Calculated properties

GaRh₃Y₂ (R-3m, no. 166) by r2SCAN → volume per atom 17.7 Å³/atom
Al₂Ta₃Si₄ (C2, no. 5) by r2SCAN → density 8.71 g/cc, formation energy ΔEcp relative to the most competing phases 40 meV/atom, cohesive energy (E_coh) 5.91 eV per atom, density of states at the Fermi level 0.16 per eV per atom
NpGe₃ (Pm-3m, no. 221) by r2SCAN → volume per atom 19.2 Å³/atom
CrCuO₄ (Cmcm, no. 63) by r2SCAN+U+rVV10 → net magnetic moment μ 0.00 μB per atom
CaGe4O9 (P321) by r2SCAN → formation enthalpy -2.03 eV per atom
BiPd₁₂Y₃ (P4/mmm, no. 123) by r2SCAN → density 10.58 g/cc, formation energy ΔEcp relative to the most competing phases 1 meV/atom, cohesive energy (E_coh) 4.71 eV per atom, density of states at the Fermi level 0.29 per eV per atom
La₂Sr₂O₅ (Cmcm, no. 63) by r2SCAN → εs 22.4
Au₅Ag(001) slab (Cm, no. 8) by r2SCAN → surface energy σ 0.91 J/m^2
AgIn5Se8 (P-42m) by r2SCAN+rVV10 → ionisation energy of a hydrogen-like donor 14.3 meV, effective Bohr radius of a hydrogenic donor 45.1 Å, static dielectric constant for point-charge screening 11.2
FeZrP (Pnma, no. 62) by r2SCAN+rVV10 → shear modulus 105 GPa, Young's modulus 259 GPa
Cu2ZnSnSe4 (I-42m), (001) surface by r2SCAN (remark: on (001), O next to Cu, H to Se) → r2SCAN E_act for H₂O_ads dissociation 1.92 eV, energy barrier for dissociating gaseous H₂O on the surface (r²SCAN) 1.54 eV, r2SCAN energy of H₂O fragments coadsorbed on neighboring sites 1.38 eV, r²SCAN transition state energy for dissociative chemisorption of H₂O 1.536 eV
FeZnGe₂O₆ (C2/c, no. 15) by HSE06 → volume per atom 11.6 Å³/atom
BiMg₂N(010) slab (Cmcm, no. 63) by r2SCAN → surface energy σ 0.29 J/m^2
Cs2RbYF6 (Fm-3m) by r2SCAN → density 4.09 g/cc, formation energy ΔEcp relative to the most competing phases 11 meV/atom, cohesive energy (E_coh) 4.72 eV per atom
SnAs₂ (Pa-3, no. 205) by r2SCAN+rVV10 → net magnetic moment μ 0.00 μB per atom
YB₃O₆ (C2, no. 5) by HSE06 with spin-orbit coupling → computed energy band gap 6.75 eV